First-principles data

With PBEsol, we obtain for t-phase ZrO2 (space group P42/nmc) with 6.25 cation% Mg and 6.25 cation% W (zero stress, one Zr28Mg2W2O64 special quasirandom structure (SQS)) (remark: the same calculation in r2SCAN+rVV10 missed its lab check; the tetragonal cell is distorted, and is tetragonal only on average) a mean static k value at fixed strain of 44.8, a lowest principal clamped static permittivity ε^S of 21.3, an intermediate principal static dielectric constant (strain-clamped) of 50.6 and a highest principal static relative permittivity at constant strain of 62.4. With r2SCAN+rVV10 with PBEsol's Born charges and ε∞, we obtain for SrTiO3 (perovskite, 8 f.u.) with Na-for-Sr substitution (×2) and O vacancy (×1) (lowest-energy config. found, stress = 0, SG P1, pseudocubic a ≤ b ≤ c, single domain, 0 K, const. strain) (remark: this method missed its lab check; a very soft mode makes the permittivity uncertain along one axis; the cell is polar, so this may be a frozen ferroelectric's response; its symmetry isn't settled; its force constants are noisier than usual; omits the quantum motion that keeps real SrTiO3 non-polar) an average static permittivity ⟨εs⟩ of 227, a zero-frequency relative permittivity along a of 402, a static permittivity in the b direction of 181 and a total (ionic + electronic) dielectric constant in the c direction of 96.8. With PBEsol, we obtain for the 8-formula-unit SrTiO3 perovskite supercell with 1 Ba substituted for Sr and 1 Zr for Ti (one quasi-random cell, stress-free, space group R3, pseudocubic axes a ≤ b ≤ c, single domain at 0 K and fixed strain) (remark: the same calculation in r2SCAN+rVV10 missed its lab check; the cell is polar, so this may be a frozen ferroelectric's response; omits the quantum motion that keeps real SrTiO3 non-polar) an average static permittivity ⟨εs⟩ of 83.6, a zero-frequency relative permittivity along a of 83.6, a static permittivity in the b direction of 83.6 and a total (ionic + electronic) dielectric constant in the c direction of 83.6. With r2SCAN+rVV10, we obtain for ZrO2 in the monoclinic P21/c phase, La substituting on 6.25% of cation sites and Cl on 3.12% of anion sites (zero stress, one Zr30La2O62Cl2 special quasirandom structure (SQS)) a mean static k value at fixed strain of 21.1, a lowest principal clamped static permittivity ε^S of 17.9, an intermediate principal static dielectric constant (strain-clamped) of 22.1 and a highest principal static relative permittivity at constant strain of 23.3.